First-principles data

Experiment gives ZrO2 (monoclinic, P21/c) a formation enthalpy of -261.5 kcal/mol (298 K). According to r2SCAN meta-GGA, orthorhombic-I ZrO2 (Pbca) has a formation energy from the elements of -3.73 eV atom⁻¹.